First-principles data

Crystal & Symmetry & System & Functional & Remark & Result \\
\hline
ordered In$_{0.5}$Ga$_{0.5}$O & No. 156 & sheet, 1 layer & LDA & doubtful & WF 4.76 eV \\
CSi$_7$ & No. 115 & boron replacing silicon (BSi) (site 2 of 4), 1 in 28 & r2SCAN & - & DOS within ~0.4 eV of E$_F$ 0.105 states/eV per atom \\
NbMoSe$_4$ & No. 187 & neutral selenium-site vacancy (VSe) (next to 3 Nb), 24-atom cell & PBE+D3(BJ) & - & DOS within ~0.4 eV of E$_F$ 0.273 states/eV per atom \\
HfSnS$_4$ & No. 164 & selenium replacing sulfur (SeS) (next to 3 Hf), 1 in 16 & PBE+D3(BJ) & - & unit-cell parameter a 3.639 Å; length of lattice vector c 11.63 Å; avg. dopant–NN distance (3 neighbors) 2.670 Å; change in cell volume per atom 0.828 % \\